| Crystal | Case | Theory | Remark | Isotropic ¹⁷⁷Hf hyperfine coupling a [MHz] | Axial ¹⁷⁷Hf hyperfine coupling b (A∥ = a + 2b) [MHz] |
|---|---|---|---|---|---|
| m-hafnium(IV) oxide | Nb_Hf–In_Hf, charge -1, spin 1/2, about C1 symmetry, nucleus: Hf with 7 O at 2.04 to 2.24 Å, 4.05 Å from the atom with the most spin | r2SCAN on HSE06 geometries | hardly checked against measurements for such a metal; the isotropic part lacks core polarization | 5.30 | 0.53 |